Simulation summary

## Cr2NbMoN4 (space group P3m1)
r²SCAN results
DOS within ~0.2 eV of E<sub>F</sub>: 0.487 states/eV per atom
arithmetic mean of the Voigt and Reuss shear moduli: 223.3 GPa
aggregate Young's modulus Y (VRH): 552.2 GPa
single-crystal elastic constant C11: 604.4 GPa
single-crystal elastic constant C12: 195.7 GPa
single-crystal elastic constant C13: 192.9 GPa

## AgInS2 (space group Pmn21), (100) surface, 10.3 Å film
HSE06 results
calculated energy gap: 1.7 eV
observed: bulk AgInS2 (chalcopyrite, I-42d): band gap = 1.9 eV (298 K, low-temperature form)